DFT results

Calculations on ZrMoS4 in P-6m2 with LDA+SOC (remark: doubtful) yield an electronic density of states near the Fermi level (within about 0.2 eV) of 0.185 states/eV per atom.

With PBEsol, we obtain for NiRu in R-3m (cell parameters taken from NiCu) an electronic density of states near the Fermi level (within about 0.2 eV) of 1.098 states/eV per atom, an average band velocity magnitude at E_F of 4.255 10⁵ m/s and a highest spin moment of any atom of 0.000 μB.

With LDA, we obtain for PbSi3C2Ge2 in Cmm2 (at 5 GPa) an electronic density of states near the Fermi level (within about 0.2 eV) of 0.256 states/eV per atom.

With LDA, we obtain for AlBP2 in P-3m1 (remark: doubtful: the cell's symmetry or starting geometry may have kept it from a lower structure) an electronic density of states near the Fermi level (within about 0.2 eV) of 0.317 states/eV per atom.

Calculations on Co2PtAl4 in Cm with r²SCAN yield an electronic density of states near the Fermi level (within about 0.2 eV) of 0.299 states/eV per atom, a spin polarisation near the Fermi level of -20.96 % and a highest spin moment of any atom of 1.106 μB.

Calculations on NiV2 in Fm-3m with LDA yield an electronic density of states near the Fermi level (within about 0.2 eV) of 1.799 states/eV per atom.

With WC, we obtain for NaBiRu2O6 in P4mm an electronic density of states near the Fermi level (within about 0.2 eV) of 0.545 states/eV per atom.

Calculations on double perovskite Ba2ZnOsO6 with WC yield an electronic density of states near the Fermi level (within about 0.2 eV) of 0.482 states/eV per atom, a spin polarisation near the Fermi level of 87.71 % and a highest spin moment of any atom of 1.007 μB.